Computed values

RPBE on r²SCAN geometries predicts that migration of the vanadium interstitial in ruthenium monosilicide in Pm-3m (remark: not checked against measurements; a lower path may be missing) has a migration barrier in all three dimensions of 0.37 eV, a highest saddle-point energy along the V diffusion path relative to bulk V of 6.53 eV and a migration barrier for purely interstitial diffusion, without occupying a host lattice site of 0.21 eV. r2SCAN meta-GGA gives the (Zr_{Hf}–La_{Hf}) defect complex in monoclinic hafnium oxide in P2_1/c (q = -1) an O Bader charge (one atom, 4.2 Å from the defect center) of -1.35 e and an O Bader charge (one atom, 4.3 Å from the defect center) of -1.34 e. r²SCAN+rVV10//rev-vdW-DF2 predicts that the reaction SiH3N(CH3)2* → SiH2N(CH3)2* + H* on Co/Si-terminated CoSi(100) precovered with 3.2 Me-amd per nm² (1.56 nm² cell, Me-amd: N,N'-dimethylacetamidinate) (remark: the same calculation in rev-vdW-DF2 missed its lab check on clean surfaces' barriers; the layer has a lower arrangement that the search missed; the slab's lower magnetic state isn't used; the clean surface's cell may differ in width) has a transition-state destabilisation relative to the clean surface, both energies referenced to the gas (positive = less stable) of 1.70 eV. r²SCAN+rVV10 gives layered hexagonal (held flat) AlN with As on 8.33% of the anion sites (stress-free, Al48N44As4 cell) an average QTAIM atomic charge of Al of 2.51 e, an average QTAIM atomic charge of N of -2.52 e and an average QTAIM atomic charge of As of -2.33 e. r²SCAN with half a core hole gives an O atom (neighbours Zn at 1.93 Å (which has 4 O), In at 2.06 Å (5 O), In at 2.13 Å (6 O)) in amorphous InGaZnO4 cooled from the melt at 270 K/ps (melt-quench model no. 6, without defects, 1 eV smearing, energy calibration from the experimental ZnO peak position) (remark: such values missed their lab check; a learned potential made the glass) a rising-edge energy at 0.25 Mb in the O K-edge absorption spectrum of 530.99 eV, an O K-edge XAS centroid (528–548 eV) of 538.64 eV, an O K-edge XANES peak energy (peak 1 of 3) of 533.4 eV, an O K-edge XAS peak position (peak 2 of 3) of 537.9 eV and an energy of the 3rd of 3 peaks in the O K-edge XAS spectrum of 543.7 eV. HISS gives P on Si's site next to a vacancy of C in 4H-SiC in P63mc (on the hexagonal site of Si and the quasi-cubic site of C, net spin 0 μB at charge +3 and 1 μB at charge +2, in a metastable form at charge +2) (remark: the pair isn't bound at some charges; such values missed their lab check) an E(q = +3, Req of q = +2) − E(q = +3, Req of q = +3) of 0.61 eV, a dimensionless Huang–Rhys coupling constant S for the defect relaxing in charge state +3 from its charge +2 geometry of 16, an effective vibrational energy ħΩ of the charge +3 state along the +3/+2 configuration coordinate of 34 meV, an E(q = +2, Req of q = +3) − E(q = +2, Req of q = +2) of 0.61 eV, a dimensionless Huang–Rhys coupling constant S for the defect relaxing in charge state +2 from its charge +3 geometry of 16 and an effective vibrational energy ħΩ of the charge +2 state along the +3/+2 configuration coordinate of 34 meV. ωB97M-V//ωB97X-D3(BJ) predicts that the protonolysis reaction In(CH3)3 + CH3CH(CH3)OH → In(CH3CH(CH3)O)(CH3)2 + CH4 in the gas phase has an enthalpy of reaction at 298 K of -71.1 kJ mol⁻¹, a Gibbs free energy of the products relative to the reactants at 100 °C and 1 bar of -54.7 kJ mol⁻¹, a Gibbs free energy of the products relative to the reactants at 200 °C and 1 bar of -49.7 kJ mol⁻¹, a Gibbs free energy of the products relative to the reactants at 300 °C and 1 bar of -44.6 kJ mol⁻¹ and a Gibbs free energy of the products relative to the reactants at 400 °C and 1 bar of -39.3 kJ mol⁻¹. r2SCAN meta-GGA gives an O atom (bonded to 2 In and 2 Zn; 2.96 Å from the defect) at interstitial H (charge -1; as a hydroxyl; nearest metals Zn at 2.4 Å, Zn at 2.4 Å, Zn at 2.4 Å, Ga at 2.6 Å and In at 2.7 Å) in amorphous In-Ga-Zn oxide (In:Ga:Zn = 5:1:6) (remark: such values missed their lab check; a learned potential made the glass; it may ionize in a larger cell; metals trap two of the electrons, and in HSE06 such forms are almost never as stable as charge +1; includes a lasting rearrangement of the glass; the sign means little, as η is near 1) a ¹⁷O quadrupolar coupling constant C_Q of 2.35 MHz and an asymmetry parameter η of the electric field gradient tensor of 0.93. HSE06 on r²SCAN geometries gives an O atom (bonded to 3 Ga; 3.23 Å from the defect) at an O vacancy (charge +2; the missing O was bonded to 1 In and 2 Ga; nearest metals Ga at 2.2 Å, In at 2.3 Å, Ga at 2.7 Å, Ga at 2.9 Å and Ga at 3.3 Å) in amorphous In-Ga oxide (In:Ga = 1:5) (remark: such values missed their lab check; a learned potential made the glass) a ¹⁷O quadrupolar coupling constant C_Q of 4.26 MHz. BEEF-vdW on rev-vdW-DF2 geometries gives an ordered monolayer of the thiol C2H6S (R-SH → RS* + ½ H2, R = ethyl) on bare RuAl(110) (remark: not checked against measurements; r2SCAN+rVV10's magnetism here may be an artefact; a small difference, which magnifies errors) a grafting energy per additional molecule between grafting densities of 3.19 and 3.99 nm⁻² (negative = favourable) of -2.2 eV and a grafting energy per additional molecule between grafting densities of 3.99 and 5.32 nm⁻² (negative = favourable) of -1.2 eV. PBEsol on HSE06 geometries gives the (Ti_{Hf}–La_{Hf}) defect complex in ordered Hf0.5Zr0.5O2 in Pc (polar orthorhombic phase, Hf and Zr in alternate (001) planes, charge 0, spin 1/2, about C1 symmetry, nucleus: Ti with 7 O at 1.86 to 2.40 Å, part of the defect, 2.16 Å from the atom with the most spin) (remark: a lower, rearranged state exists) a Voronoi atomic spin population ρ of -0.020 electrons. r2SCAN meta-GGA gives an O atom (bonded to 3 In and 1 Zn at 2.02 to 2.20 Å) in amorphous In-Zn oxide (In:Zn = 5:1) (defect-free, quenched sample 4) (remark: such values missed their lab check; a learned potential made the glass) a ¹⁷O quadrupolar coupling constant C_Q of 2.45 MHz and an asymmetry parameter η of the electric field gradient tensor of 0.83.